DFT results

crystal, symmetry, case, method, remark, result
LaLuO3, No. 167, -, r²SCAN, -, volume 14.7 Å³ per atom
ordered Sn0.2Si0.8C, No. 160, -1% equibiaxial strain in (10-10), LDA, -, computed band gap 0.25 eV
InGaSe3, -, two-dimensional crystal, PBEsol+SOC, doubtful, ionization energy 6.12 eV
HfTaFe4, No. 186, -, LDA, -, magnetic moment 0.78 μB per atom
ScGe2SbTe5, P3m1, -, LDA, -, volume 27.2 Å³ per atom
HgZn4S3Se2, No. 160, -, PET-MAD-S 1.6+D3(BJ) (machine-learned potential), -, lowest optical phonon at the zone centre (negative if imaginary) 24.16 cm⁻¹
Mn3AlC, No. 221, magnetic ordering: ferromagnetic, GGA-PBE, -, volume 11.0 Å³ per atom
CaZrO2I2, No. 99, under an applied pressure of 2 GPa, PBE+D3(BJ), -, electron effective mass 0.75 electron masses